When an O vacancy holding two H (charge +1; as two H on metals; the missing O was bonded to 1 Ga and 3 Zn; nearest metals Zn at 1.8 Å, Zn at 1.9 Å, Zn at 2.6 Å, Ga at 3.1 Å and In at 3.4 Å) in InGaZnO₄ with an amorphous structure is calculated with LAK on r2SCAN geometries (remark: not checked against measurements; a learned potential made the glass; the structure isn't a minimum in HSE06; this form is never the stable one in HSE06), the rms width of the whole ESR spectrum from In, Ga and H hyperfine coupling is 16.2 mT, the standard deviation of the full EPR spectrum due to In, Ga and H hyperfine splittings excluding the largest-contributing nucleus is 10.2 mT and the spin participation ratio (as a fraction of a cell of about 170 atoms) is 0.056. We ran ωB97M-V//ωB97X-D3(BJ) on F atom elimination from W(CF₃)F₅ upon gas-phase electron capture to leave the W(CF₃)F₄⁻ anion (remark: not checked against measurements) and found that its thermodynamic threshold energy at 0 K is 1.25 eV. When the gas-phase reaction CH3NHCH2CH2N(CH3)CH3 → CH3NHCHCH2 + HN(CH3)2 is calculated with ωB97M-V//PBE0-D3(BJ) (remark: this method missed its lab check on main-group barriers), the enthalpy of activation at 298 K for a single step is 259.1 kJ mol⁻¹. When the second saddle point along the reaction coordinate for Si–O cleavage by H₂F₃⁻ in water (SiO₂ modeled as a SiF₃-OSi(OH)₃ cluster) (3 further explicit waters, etchant at 1 mol/L, associative path; at this point: Si-F forms and H transfer) is calculated with ωB97M-V/SMD//B3LYP-D4, the Si-O WBO (bond to leaving group) is 0.60, the net atomic charge of the silicon centre from intrinsic atomic orbitals is 2.02 e, the IAO charge on the leaving O is -1.01 e and the Wiberg bond order of the Si–F bond being formed is 0.10. We ran PBEsol (partly with r2SCAN force constants) + T-matrix and Boltzmann transport on the Cu interstitial in α-GaN (+1 charge state, 1 × 10²⁰ defects per cm³, excluding scattering by free carriers, isotropic average) (remark: the same calculation in r2SCAN missed its lab check on dopants that give free carriers; the defect's scattering is probably a little low) and found that its phonon thermal conductivity at 300 K including only the defect's force-constant perturbation and not its mass is 124 W m⁻¹ K⁻¹. When an In atom (neighbours O at 2.03, 2.09, 2.13, 2.16 and 2.23 Å; H at 2.03 Å; nearest metal In at 3.17 Å; 2.03 Å from the defect) at interstitial H (charge 0; as H on metal; nearest metals In at 2.0 Å, In at 2.1 Å, Zn at 3.1 Å, In at 3.2 Å and In at 3.5 Å) in indium zinc oxide (amorphous, 5 In per 1 Zn) is calculated with r²SCAN (remark: a learned potential made the glass; the structure isn't a minimum in HSE06; this method's Ga and In couplings were 30 to 70% too small in two measured radicals; the isotropic part lacks core polarization; this form is never the stable one in HSE06), the ¹¹⁵In hyperfine tensor average (Axx + Ayy + Azz)/3 is -334 MHz, the smallest-magnitude principal value of the ¹¹⁵In hyperfine tensor is -314 MHz, the ¹¹⁵In hyperfine interaction along the principal axis of second-strongest coupling is -340 MHz and the ¹¹⁵In hyperfine interaction along the principal axis of strongest coupling is -347 MHz. When the silyl-transfer reaction TiI₄ + SiH₄ → Ti(SiH₃)I₃ + HI in the gas phase is calculated with PBE0-D3(BJ)//ωB97X-D3(BJ) (remark: not checked against measurements), the reaction enthalpy ΔHr (298 K) is 149.9 kJ mol⁻¹. We ran PBEsol ΔSCF on r2SCAN+rVV10 geometries on an O atom (bonded to Ru) of intact adsorbed RuO4 on (2×2)-O/Ru(0001) (0.25 ML, hcp hollow) (surface coverage 0.99 nm⁻²) (remark: not checked against measurements; partly dissociated, with a bond stretched by over 18%; at best metastable, as a reacted form is lower) and found that its O 1s core-electron binding energy shift (ΔCEBE) relative to O bound to Ru in an isolated RuO₄ molecule once the adsorbate-free substrate's work function is added is -4.23 eV. We ran RPBE on Cu at the Mo(001)/TiN(001) coincidence interface (one impurity atom per 0.79 nm², near-coincidence match of 8:9 surface cells, in-plane rotation 45°, misfit accommodated by straining TiN -0.7% and -0.7%) (remark: the same calculation in r2SCAN missed its lab check; an idealized interface, with no sites tried inside the TiN) and found that its effect of solute on work of separation, per solute atom, Rice-Wang (positive = cohesion-enhancing, negative = embrittling), Mo-side fracture surface carrying the solute is 0.55 eV. When the (401) twin grain boundary of β-Ga₂O₃ is calculated with HSE06 (remark: not checked against measurements), the excess energy of the grain boundary per unit area is 0.929 J/m^2. When a Mg monovacancy in B1 MgO (q = +1, S = 3/2, approximately C_2v symmetry) is calculated with PBEsol on HSE06 geometries (remark: HSE06, which gave the structure, may spread the hole too far), the summed spin population Σρ(Mg) is -0.04 electrons and the summed spin population Σρ(O) is 3.04 electrons. We ran PBE0-D3(BJ)//ωB97X-D3(BJ) on the gas-phase dissociation Cu(CO)3 → Cu(CO)2 + CO (remark: not checked against measurements) and found that its dissociation energy at 0 K is 0.98 eV. We ran harmonic transition-state theory on rev-vdW-DF2 on BBB(ads) → B2(ads) + B(ads) on Si-terminated tetragonal MoSi₂(112) (remark: this method missed its lab check on barriers; the saddle has no imaginary mode on a rigid slab; the surface itself rearranges; the barrier may be too low, as DFT didn't follow the whole path) and found that its lg(k_fwd/s⁻¹) at 200 °C is 0.9, its lg(k_fwd/s⁻¹) at 300 °C is 3.0 and its lg(k_fwd/s⁻¹) at 400 °C is 4.5. We ran RPBE//rev-vdW-DF2 on CH₃CHCHC* → CH₂CHCHC* + H* on the Si-terminated CoSi₂(111) surface and found that its activation energy from the adsorbed reactant is 1.22 eV. When the etch step H2O2(g) → H2O (near the surface, with no covalent bond to it) + O (on the site's own Si and its neighbour Ge), with the surface's Si-Ge (the named bond) parted (the first reaction of H2O2 near the Si-Ge dimer bond of (*Ge)2(*GeH)SiH; Ge in place of three of the site's Si neighbours) on (2×1) Si(100) with H on every dimer atom, one each (cell area 1.18 nm²) is calculated with r2SCAN+rVV10, the ZPE correction to the activation energy from the adsorbed state is -0.04 eV, the zero-point correction to the apparent activation barrier, measured from the separated reactants is -0.01 eV, the ΔZPE of adsorption before reaction is 0.03 eV and the ZPVE correction to ΔE_rxn (product relative to separated reactants) is 0.04 eV. We ran rev-vdW-DF2 on the NiSi(010) surface step CH₃CCHC(ad) → CH₂CCHC(ad) + H(ad) (Ni/Si-terminated, cell edges b < a < c) (remark: not checked against measurements) and found that its ΔrE for separately adsorbed species is 0.21 eV. We ran r2SCAN+rVV10//rev-vdW-DF2 on Al(CH3CH(CH2)CH3)2(acac) adsorbed on Al-terminated θ-CuAl2(001) (acac: acetylacetonate) (remark: the same calculation in rev-vdW-DF2 missed its lab check) and found that its Ead (negative = bound) is -2.04 eV and its formation energy ΔEf with respect to solid aluminum and gaseous CH₄, H₂O and H₂ is 7.73 eV. We ran scalar-relativistic r2SCAN on an isolated pair of neutral Ti atoms (lowest electronic state found, relative to the separate atoms) (remark: not checked against measurements) and found that its interaction energy ΔE_int at 0.5 Å is 941.4 eV, its interaction energy ΔE_int at 0.6 Å is 535.6 eV and its interaction energy ΔE_int at 0.7 Å is 291.6 eV. We ran harmonic transition-state theory on RPBE//rev-vdW-DF2 on the reaction Al(CH3)2* + MoOCl4* → Al(CH3)2Cl* + MoOCl3* on Mo(110) (remark: the path may rise further; only an estimate, as no saddle converged; further bonds break past the saddle) and found that its log10 of the forward reaction rate per site in s⁻¹ at unit coverages and 200 °C is 5.1, its log10 of the forward reaction rate per site in s⁻¹ at unit coverages and 300 °C is 6.3, its log10 of the forward reaction rate per site in s⁻¹ at unit coverages and 400 °C is 7.2 and its log10 of the reverse rate constant in s⁻¹ at 300 °C, per site at unit coverages is 4.1. When the aqueous cleavage of the Si-O bond of Si(OCH3)2(CH=CH2)-OCH3 by acid hydrolysis with H3O⁺ (3 further explicit waters, etchant at 1 mol/L, associative path) is calculated with ωB97M-V/SMD//B3LYP-D4 (remark: this method missed its lab check; probably too high, as the hydronium must stay beside the bond), the electronic energy of the reactant complex relative to the isolated reactants is -49.0 kJ mol⁻¹, the electronic energy of the first transition structure (Si–O formation accompanied by H transfer) measured from the reactants at infinite separation is 8.6 kJ mol⁻¹, the electronic energy of the adduct intermediate relative to the separated reactants is -6.2 kJ mol⁻¹, the relative electronic energy of transition state 2 (Si-O scission and H transfer, separated reactants as zero) is -1.9 kJ mol⁻¹ and the electronic energy of the exit-channel complex relative to the separated-reactant asymptote is -49.6 kJ mol⁻¹. When a Si dangling bond (backed by three Si, a centre of the Pb family) with N in place of the Si (charge 0; 1.1 Å into the Si from the interface; nearest its centre are N at 0.0 Å, Si at 1.8 Å and Si at 1.8 Å) in a stack of SiO₂/Si(001) (model 3) is calculated with PBEsol on HSE06 geometries (remark: atoms' shifts narrowly missed their lab check; one small model of the interface), the defect-induced initial-state Si 2p binding-energy shift for one atom 3.4 Å from the defect center (higher-valued of 2 site types at that distance) is 0.03 eV, the initial-state contribution to the defect-induced Si 2p binding-energy shift of an atom 3.6 Å from the defect's center is 0.05 eV, the defect-induced Si 2p core-level binding energy shift (initial-state approximation, single atom at 3.7 Å from the defect centre, lower-valued of 2 groups there) is 0.09 eV, the defect-induced initial-state Si 2p binding-energy shift for one atom 3.7 Å from the defect center (higher-valued of 2 site types at that distance) is 0.16 eV, the initial-state contribution to the defect-induced Si 2p binding-energy shift of an atom 3.8 Å from the defect's center is 0.18 eV and the initial-state contribution to the defect-induced Si 2p binding-energy shift of an atom 4.0 Å from the defect's center is -0.08 eV. We ran r²SCAN on an In atom (bonded to 6 O; 3.85 Å from the defect) at an O vacancy holding one H (charge -1; as H on metal; the missing O was bonded to 2 Ga and 1 Zn; nearest metals Zn at 1.7 Å, Ga at 1.8 Å, Ga at 2.6 Å, Zn at 2.9 Å and In at 3.2 Å) in a-InGaZnO (In:Ga:Zn = 2:1:2) (remark: not checked against measurements; a learned potential made the glass; it may ionize in a larger cell; metals trap two of the electrons, and in HSE06 such forms are almost never as stable as charge +1; includes a lasting rearrangement of the glass; without the cell's charged background, about 0.2 eV higher per unit of positive charge; with the core hole its sign may differ) and found that its In 1s XPS binding energy shift (initial-state approximation) referenced to the mean of all In sites in the defect-free film is -0.22 eV and its initial-state contribution to the In 1s binding energy shift, referenced to the same atom with no defect present is -0.06 eV. When the first intermediate in the aqueous cleavage of the Si-Si bond of Si(OH)-Si under the dimer of a nine-atom cage cut from Si(100) and capped with H (a cluster model of silicon) by OH⁻ (3 further explicit waters, etchant at 1 mol/L, associative path; at this point: adduct) is calculated with ωB97M-V/SMD//B3LYP-D4, the WBI of the Si–Si bond to the leaving group is 0.89, the net atomic charge of the silicon centre from intrinsic atomic orbitals is 0.83 e and the IAO charge on the leaving Si is 0.13 e. When a (111)-oriented SrTiO₃/CaTiO₃ perovskite superlattice (alternating 2 and 2 cation layers, stress-free, space group P1, pseudocubic axes with a ≤ b ≤ c) is calculated with PBEsol on r2SCAN+rVV10 geometries (remark: not checked against measurements), the mean Born dynamical charge of titanium in the a direction is 7.14 e, the mean Born effective charge Z*bb of Ti is 7.10 e, the mean cc component of the Born effective charge tensor of Ti is 7.09 e, the mean Born dynamical charge of oxygen in the a direction is -3.20 e, the mean Born effective charge Z*bb of O is -3.20 e and the mean cc component of the Born effective charge tensor of O is -3.20 e. We ran r2SCAN-D4/SMD//B3LYP-D4 with 12 explicit outer waters on aqueous complex formation ([Sr(H₂O)₉]^2+ + NO₃^- = [Sr(NO₃)(H₂O)₈]^+ + H₂O) (ligand, in any protonation state: nitrate) (remark: the same calculation in ωB97M-V/SMD missed its lab check; the method's mean absolute error on like measurements is 1.9 log units) and found that its log10 of the association constant at 25 °C is 1.5. When the reaction Si-C + HF → Si-F + H-C of one molecule with one Si-C bond in amorphous SiCN:H with a hydrogen content of 39 at.% (simulation cell Si₃₆N₂₂C₂₈H₅₄) (one bond chosen as representative, 1.89 Å long, coordination 3 N + 1 C at the attacked Si and 2 H + 2 Si at the leaving C, angles to the bond at that C 107°, 110°, 115°) is calculated with PBE0-D3(BJ) on r2SCAN+rVV10 geometries (remark: barely checked against measurements; the glass is a bond-switching model; probably about 0.2 eV too low, to judge by coupled cluster on molecules), the transition state energy ETS (referenced to the free gas and pristine glass) is 1.89 eV and the energy barrier relative to the most stable pre-reaction complex at the bond is 2.19 eV. We ran rev-vdW-DF2 on an adsorbed layer of CH₃C on Si-terminated TaSi₂(10-12) (A = 1.53 nm²) (remark: not checked against measurements) and found that its ΔEf per adsorbate at 0.7 nm^-2 vs. CH₄(g) and H₂(g), mean is 1.31 eV, its ΔEf per adsorbate at 2.6 nm^-2 vs. CH₄(g) and H₂(g), mean is 1.34 eV, its ΔEf per adsorbate at 3.9 nm^-2 vs. CH₄(g) and H₂(g), mean is 1.46 eV, its ΔEf per adsorbate at 4.6 nm^-2 vs. CH₄(g) and H₂(g), mean is 1.59 eV, its ΔEf per adsorbate at 6.5 nm^-2 vs. CH₄(g) and H₂(g), mean is 1.82 eV and its ΔEf per adsorbate at 9.2 nm^-2 vs. CH₄(g) and H₂(g), mean is 2.12 eV. When Pt on Si's site in 4H-SiC [P63mc] (4H polytype, hexagonal (h) Si site, charge +2, no free-carrier scattering, averaged over directions) is calculated with r2SCAN + T-matrix and Boltzmann transport (remark: this method missed its lab check on dopants that give free carriers; the defect's scattering is probably a little low), the κph (T = 300 K, n_def = 1 × 10¹⁷ cm⁻³) is 423 W m⁻¹ K⁻¹, the phonon thermal conductivity at 300 K and a defect density of 1 × 10¹⁸ cm⁻³ is 393 W m⁻¹ K⁻¹, the κph (T = 300 K, n_def = 1 × 10¹⁹ cm⁻³) is 298 W m⁻¹ K⁻¹ and the lattice thermal conductivity at 300 K for a defect concentration of 1 × 10²⁰ cm⁻³ is 136 W m⁻¹ K⁻¹. We ran LDA on r2SCAN geometries on slip by 1/2[1-10] on (111) in GaP [F-43m] (in the shuffle set, under 2% compressive biaxial strain in the plane) (remark: not checked against measurements) and found that its unstable stacking-fault energy, also relaxed sideways is 1254 mJ/m². When the gas-phase EI fragmentation pathway SiH₂FI + e⁻ → SiH₂F + I⁺ + 2e⁻ is calculated with CCSD(T)//ωB97X-D3(BJ) (remark: not checked against measurements), the thermodynamic threshold energy at 0 K is 13.50 eV. When Ruddlesden-Popper Sr3Ti2O7 (stress-free, space group I4/mmm, the ideal Ruddlesden-Popper cell's axes a ≤ b) is calculated with r2SCAN+rVV10 (remark: this method missed its lab check), the frequency of the soft mode polarized along a is 102 1/cm, the soft-mode frequency along the b axis is 102 1/cm, the polar soft-mode frequency ωSM along c is 199 1/cm, the fraction of the a-axis ionic permittivity due to the soft mode is 0.14, the relative weight of the soft mode in the phonon part of the permittivity (E ∥ b) is 0.14 and the soft-mode fraction of the ionic dielectric constant along c is 0.31. When gaseous SiClI3 (name: chlorotriiodosilane) is calculated with ωB97X-D3(BJ), the zero-point energy correction is 0.140 eV, the lowest harmonic wavenumber ν̃_min is 71 1/cm and the max. harmonic vib. freq. is 587 1/cm.